Computed values

Within HSE06, tetragonal ZrTiCu [I4mm, #107] is found to have a near-Fermi-level density of states (DOS, window half-width ≈ 0.2 eV) of 0.443 states/eV per atom and a Fermi-surface average of vF of 3.955 10⁵ m/s.
Within r2SCAN, the (110) surface of HfMoN [P4/nmm] (9.0 Å film) is found to have a near-Fermi-level density of states (DOS, window half-width ≈ 0.2 eV) of 0.310 states/eV per atom.
Within HSE06, a (001)-oriented surface of monoclinic LaCoAl [P2_1/c, #14] (10.1 Å film) is found to have a near-Fermi-level density of states (DOS, window half-width ≈ 0.2 eV) of 0.435 states/eV per atom.
The (10-11) surface of Zn4Al [R-3m] (9.6 Å film) was studied in LDA (remark: doubtful), where its near-Fermi-level density of states (DOS, window half-width ≈ 0.2 eV) equals 0.298 states/eV per atom.
tetragonal Cu3In [I4/mmm, #139] was studied in PBEsol, where its near-Fermi-level density of states (DOS, window half-width ≈ 0.2 eV) equals 0.271 states/eV per atom.
A (100)-oriented surface of tetragonal Ni2Si [P4/nmm, #129] (15.3 Å film) was studied in HSE06, where its near-Fermi-level density of states (DOS, window half-width ≈ 0.2 eV) equals 0.173 states/eV per atom.
A (110)-oriented surface of cubic TiAuCuIn [F-43m, #216] (6.8 Å film) was studied in r2SCAN, where its near-Fermi-level density of states (DOS, window half-width ≈ 0.2 eV) equals 0.893 states/eV per atom.
Within r2SCAN, Ta3Nb5 [P4/mmm] is found to have a near-Fermi-level density of states (DOS, window half-width ≈ 0.2 eV) of 1.365 states/eV per atom.
Within r2SCAN+rVV10, a two-dimensional structure of hexagonal TiSe2 [P6_3/mmc, #194] (2 layers) is found to have a near-Fermi-level density of states (DOS, window half-width ≈ 0.2 eV) of 0.384 states/eV per atom.
tetragonal Sc2O [I4_1/amd, #141] was studied in r2SCAN, where its near-Fermi-level density of states (DOS, window half-width ≈ 0.2 eV) equals 0.575 states/eV per atom.
A (110)-oriented surface of orthorhombic AuAg3 [Cmcm, #63] (9.9 Å film) was studied in r2SCAN, where its near-Fermi-level density of states (DOS, window half-width ≈ 0.2 eV) equals 0.230 states/eV per atom.
A (110)-oriented surface of cubic AuCuSi [F-43m, #216] (4.0 Å film) was studied in r2SCAN (remark: doubtful), where its near-Fermi-level density of states (DOS, window half-width ≈ 0.2 eV) equals 0.430 states/eV per atom.
A (110)-oriented surface of tetragonal ordered Ba0.8Sr0.2Zn [P4/mmm, #123] (11.2 Å film) was studied in r2SCAN+SOC, where its near-Fermi-level density of states (DOS, window half-width ≈ 0.2 eV) equals 0.933 states/eV per atom.
A (100)-oriented surface of orthorhombic Cu2Zn3 [Fdd2, #43] (4.3 Å film) was studied in PBEsol (remark: doubtful), where its near-Fermi-level density of states (DOS, window half-width ≈ 0.2 eV) equals 0.328 states/eV per atom.
A (010)-oriented surface of orthorhombic Mg2ZrIr3 [Cmmm, #65] (20.1 Å film) was studied in r2SCAN, where its near-Fermi-level density of states (DOS, window half-width ≈ 0.2 eV) equals 0.399 states/eV per atom.
Within PBEsol, the (11-20) surface of TaNb2VN4 [P3m1] (4.3 Å film) (remark: doubtful: the cells may be in different spin or electronic states, so their differences needn't come from the stated change) is found to have a near-Fermi-level density of states (DOS, window half-width ≈ 0.2 eV) of 0.787 states/eV per atom.
A (110)-oriented surface of tetragonal W2IrPt [P4/mmm, #123] (5.8 Å film) was studied in r2SCAN (remark: doubtful), where its near-Fermi-level density of states (DOS, window half-width ≈ 0.2 eV) equals 0.871 states/eV per atom.
tetragonal LaRhPdIn2 [P4/nmm, #129] was studied in vdW-DF3-opt1, where its near-Fermi-level density of states (DOS, window half-width ≈ 0.2 eV) equals 0.674 states/eV per atom.
Within optPBE-vdW, monoclinic Ba3Ga2 [C2/c, #15] is found to have a near-Fermi-level density of states (DOS, window half-width ≈ 0.2 eV) of 0.661 states/eV per atom.
Within r2SCAN+SOC, Ru3Ga2Al [Cmmm] is found to have a near-Fermi-level density of states (DOS, window half-width ≈ 0.2 eV) of 0.809 states/eV per atom.
rhombohedral Ti2VMoC4 [R3m, #160] was studied in r2SCAN-L, where its near-Fermi-level density of states (DOS, window half-width ≈ 0.2 eV) equals 0.466 states/eV per atom.
Within LDA, a (111)-oriented surface of fluorite-type TiH2 (15.2 Å film) (remark: doubtful: the average over energy may be far from the value at the Fermi level itself, and can even change the other way) is found to have a near-Fermi-level density of states (DOS, window half-width ≈ 0.2 eV) of 0.690 states/eV per atom.
Within PBEsol, a (010)-oriented surface of orthorhombic Ta3Nb2Fe [Cmmm, #65] (13.5 Å film) is found to have a near-Fermi-level density of states (DOS, window half-width ≈ 0.2 eV) of 0.985 states/eV per atom, a DOS spin polarization near EF of 6.40 % and a largest atomic spin magnetic moment of 0.570 μ_B.
A film with its surfaces parallel to the (110) planes of CaMgAuIn (about 12 Å thick (on the ordered crystal's own axes), with Al for the outermost In) was studied in optB88-vdW, where its near-Fermi-level density of states (DOS, window half-width ≈ 0.2 eV) equals 0.513 states/eV per atom.
Within HISS, a (100)-oriented surface of orthorhombic ordered PtGe0.5Si0.5 [Pmc2_1, #26] (9.1 Å film) is found to have a near-Fermi-level density of states (DOS, window half-width ≈ 0.2 eV) of 0.232 states/eV per atom.
A (110)-oriented surface of tetragonal La2AuGe [P4/mmm, #123] (10.3 Å film) was studied in BLYP (remark: doubtful), where its near-Fermi-level density of states (DOS, window half-width ≈ 0.2 eV) equals 0.800 states/eV per atom.
Within vdW-DF-C09, the (100) surface of Ca3Pd2 [P4/mbm] (15.4 Å film) (remark: doubtful) is found to have a near-Fermi-level density of states (DOS, window half-width ≈ 0.2 eV) of 0.430 states/eV per atom.
Within vdW-DF3-opt1, a film with its surfaces parallel to the (100) planes of ZrPd2Cu (about 8 Å thick ({110} on the underlying tetragonal axes), with Au for the outermost Cu) is found to have a near-Fermi-level density of states (DOS, window half-width ≈ 0.2 eV) of 0.828 states/eV per atom.
A (110)-oriented surface of cubic CuInSn [F-43m, #216] (4.5 Å film) was studied in LDA (remark: doubtful), where its near-Fermi-level density of states (DOS, window half-width ≈ 0.2 eV) equals 0.374 states/eV per atom.
Within r2SCAN+D3(BJ)-ATM+SOC, a (001)-oriented surface of orthorhombic Ir5Rh4 [Immm, #71] (22.8 Å film) is found to have a near-Fermi-level density of states (DOS, window half-width ≈ 0.2 eV) of 1.081 states/eV per atom.
Within r2SCAN+rVV10, a (110)-oriented surface of orthorhombic CoNiGe [Pmc2_1, #26] (10.0 Å film) is found to have a near-Fermi-level density of states (DOS, window half-width ≈ 0.2 eV) of 0.548 states/eV per atom, a DOS spin polarization near EF of -28.97 % and a largest atomic spin magnetic moment of 1.842 μ_B.
tetragonal FeCoPt [I4mm, #107] was studied in HSE06, where its near-Fermi-level density of states (DOS, window half-width ≈ 0.2 eV) equals 0.349 states/eV per atom, its DOS spin polarization near EF equals -39.91 % and its largest atomic spin magnetic moment equals 3.368 μ_B.